Calculated properties

Calculations on Bi_{Zr} in SrZrGeO5 [C2/c, monoclinic] (1 out of 4) with DFT (PBEsol) yield a cell spin magnetic moment of 1 μB and a maximum spin magnetic moment on a single atom of 0.187 μB. Calculations on Ag_{Ir} in Ca4IrO6 [R-3c, rhombohedral] (1 out of 4) with DFT (r2SCAN) (remark: doubtful) yield a cell spin magnetic moment of 6 μB. With PBEsol+U, we obtain for Mo_{Mg} in MgGeO3 ilmenite (1 out of 8) (remark: doubtful: the moment doesn't fit the electron count, so bands are partly filled on this k-mesh) a cell spin magnetic moment of 2.518 μB and a maximum spin magnetic moment on a single atom of 2.485 μB. Calculations on a neutral Nb vacancy in CsBiNb2O7 [Pmc21] (44-atom cell) with DFT (r2SCAN) yield a cell spin magnetic moment of 3 μB and a maximum spin magnetic moment on a single atom of 0.670 μB. Calculations on Sn_{Sc} in cubic ScF3 (1 out of 8) with r2SCAN+rVV10 yield a cell spin magnetic moment of 1 μB and a maximum spin magnetic moment on a single atom of 0.281 μB. With hybrid DFT (HSE06), we obtain for Pd substituting for Cd in zinc-blende CdS [F-43m] (1 in 16) a cell spin magnetic moment of 2 μB and a maximum spin magnetic moment on a single atom of 1.036 μB. With DFT (PBEsol), we obtain for Mo substituting for Nb in NbGaF6 [P312] (1 in 6) a cell spin magnetic moment of 1 μB. Calculations on neutral Vac_{O} (next to 1 Cr, 1 Mn and 1 Te) in MnCr2TeO8 [Cmmm, orthorhombic] (supercell size: 24 atoms) with HISS (remark: not the ground state) yield a cell spin magnetic moment of 18 μB and a maximum spin magnetic moment on a single atom of 3.374 μB. Calculations on Cr_{Ag} in tetragonal AgInS2 (1 out of 8) with DFT (r2SCAN) yield a cell spin magnetic moment of 4.926 μB and a maximum spin magnetic moment on a single atom of 3.928 μB. Calculations on Zn_{V} in zircon-type YVO4 (1 out of 8) with DFT (PBEsol) yield a cell spin magnetic moment of 3 μB and a maximum spin magnetic moment on a single atom of 0.518 μB. With DFT (r2SCAN), we obtain for Cd_{Al} in BiAlO3 [P4mm, tetragonal] (1 out of 8) (remark: doubtful: the moment doesn't fit the electron count, so bands are partly filled on this k-mesh) a cell spin magnetic moment of 0.625 μB and a maximum spin magnetic moment on a single atom of 0.059 μB. With hybrid DFT (HSE06), we obtain for Be_{Sn} in stannite Cu2ZnSnS4 (1 out of 4) (remark: doubtful) a cell spin magnetic moment of 2 μB. Calculations on neutral S_{P} in a sheet of AlPSiS (supercell size: 48 atoms) with WC (remark: doubtful: the cell's symmetry or starting geometry may have kept it from a lower structure) yield a cell spin magnetic moment of 0.500 μB and a maximum spin magnetic moment on a single atom of 0.042 μB. Calculations on Fe substituting for Al in AgAlTe2 [I-42d] (25% Fe) with PBEsol+SOC (remark: doubtful: the moment doesn't fit the electron count, so bands are partly filled on this k-mesh) yield a cell spin magnetic moment of 4.586 μB, a maximum spin magnetic moment on a single atom of 3.320 μB and a largest single-atom μ_orb (magnitude) of 0.142 μB. Calculations on neutral Vac_{Cd} in Cd2SnO4 [C2/m, monoclinic] (supercell size: 28 atoms) with BLYP yield a cell spin magnetic moment of 2 μB and a maximum spin magnetic moment on a single atom of 0.511 μB. With DFT (LDA), we obtain for neutral Ag_{Cr} in AgCrTiS4 [I212121, orthorhombic] (supercell size: 28 atoms) (remark: doubtful: the moment doesn't fit the electron count, so bands are partly filled on this k-mesh) a cell spin magnetic moment of 8.36 μB and a maximum spin magnetic moment on a single atom of 3.012 μB. Calculations on Co_{Hf} in OII-HfO2 (doped with 25% cobalt) with DFT (r2SCAN) yield a cell spin magnetic moment of 1 μB and a maximum spin magnetic moment on a single atom of 1.026 μB. Calculations on Cd_{Li} in LiFeCl4 [I-4, tetragonal] (1 out of 5) with DFT (PBEsol) yield a cell spin magnetic moment of 24 μB and a maximum spin magnetic moment on a single atom of 3.658 μB. With DFT (PBEsol), we obtain for a neutral gold-on-tellurium antisite in LiLa2AuO2Te2 [P-4m2] (32-atom cell) (remark: doubtful) a cell spin magnetic moment of 0.432 μB and a maximum spin magnetic moment on a single atom of 0.037 μB. With DFT (LDA), we obtain for Cd_{Cr} in rhombohedral CrCl3 (1 out of 8) a cell spin magnetic moment of 20 μB and a maximum spin magnetic moment on a single atom of 2.669 μB. Calculations on Nb_{Ti} in Mg2TiO4 [Pbam, orthorhombic] (1 out of 4) with hybrid DFT (HSE06) (remark: doubtful) yield a cell spin magnetic moment of 1 μB. Calculations on Bi substituting for Ta (site 3 of 3) in Ta3Nb4N7 [P3m1] (16.7% Bi) with AM05 yield a cell spin magnetic moment of 0.003 μB and a maximum spin magnetic moment on a single atom of 0.000 μB. Calculations on neutral Vac_{As} (site 2 of 4) in ordered In0.25Al0.75As [P3m1, trigonal] (supercell size: 32 atoms) with DD-r2SCANH (remark: doubtful) yield a cell spin magnetic moment of 0.500 μB and a maximum spin magnetic moment on a single atom of 0.043 μB. With DFT (PBEsol), we obtain for neutral Vac_{La} in Ca2LaTaN4 [Pmn21, orthorhombic] (supercell size: 32 atoms) a cell spin magnetic moment of 3 μB and a maximum spin magnetic moment on a single atom of 0.306 μB. Calculations on neutral Vac_{Mn} (next to 6 Mn) in Zr3Mn8Ga [P3m1, trigonal] (supercell size: 36 atoms) with DFT (r2SCAN) (remark: doubtful: the cells may be in different spin or electronic states, so their differences needn't come from the stated change) yield a cell spin magnetic moment of 31.74 μB and a maximum spin magnetic moment on a single atom of 2.061 μB. With MS-B86bl, we obtain for In substituting for Sr in tetragonal SrTiO3 [I4/mcm] (1 in 8) (remark: doubtful: the cell's symmetry or starting geometry may have kept it from a lower structure) a cell spin magnetic moment of 0.469 μB and a maximum spin magnetic moment on a single atom of 0.061 μB. With HISS, we obtain for Te_{I} in SrFeO6I [P312, trigonal] (1 out of 6) (remark: not the ground state) a cell spin magnetic moment of 29 μB and a maximum spin magnetic moment on a single atom of 4.238 μB. Calculations on neutral Ba_{i} in BaGd2O4 [Fd-3m, cubic] (supercell size: 28 atoms) with PBEsol+U (remark: doubtful) yield a cell spin magnetic moment of 56.66 μB and a maximum spin magnetic moment on a single atom of 6.879 μB. With DFT (PBEsol), we obtain for Sb_{Si} in Cu2CdSiSe2Te2 [C2, monoclinic] (1 out of 5) (remark: doubtful) a cell spin magnetic moment of 0.498 μB and a maximum spin magnetic moment on a single atom of 0.060 μB. Calculations on Cd substituting for In in a sheet of InSbGeTe4 (1 in 4) with DFT (r2SCAN) (remark: doubtful) yield a cell spin magnetic moment of 0.318 μB and a maximum spin magnetic moment on a single atom of 0.019 μB. With DFT (PBEsol), we obtain for Pt_{Co} in Ru2IrCo [P-6m2, hexagonal] (doped with 12.5% platinum) (remark: doubtful) a cell spin magnetic moment of 5.968 μB and a maximum spin magnetic moment on a single atom of 1.019 μB. Calculations on Br_{Se} (site 2 of 3) in Na2GeSe3 [P21/c, monoclinic] (1 out of 24) with DFT (r2SCAN) yield a cell spin magnetic moment of 1 μB and a maximum spin magnetic moment on a single atom of 0.222 μB.